DFT results

## Pm-3m LuPd(110) on I41/amd CaCrO4(110)
r2SCAN+rVV10 results
smallest cross-interface atomic separation: 2.02 Å
interface dipole potential: -1.79 eV

## CuInTe2(110) deposited on AgAlTe2(110)
r2SCAN+rVV10 with dielectric-dependent hybrid r2SCAN band edges results
remark: not checked against measurements
valence band offset of CuInTe2 with respect to AgAlTe2: 0.64 eV
conduction band offset of CuInTe2 with respect to AgAlTe2: -0.87 eV

## interface of In0.3125Ga0.6875As0.4375P0.125Sb0.4375 with Hg0.375Mg0.625Se0.8125Te0.1875 on InAs(110)
HSE06+SOC results
valence band offset of In0.3125Ga0.6875As0.4375P0.125Sb0.4375 with respect to Hg0.375Mg0.625Se0.8125Te0.1875: 1.115 eV
computed energy gap of In0.3125Ga0.6875As0.4375P0.125Sb0.4375: 0.220 eV
computed energy gap of Hg0.375Mg0.625Se0.8125Te0.1875: 1.528 eV

## 1L-WSeTe/1L-WSSe
r2SCAN+rVV10 with HSE06 band edges results
remark: this method failed a lab check: barrier for holes
valence band offset of WSSe with respect to WSeTe: -0.549 eV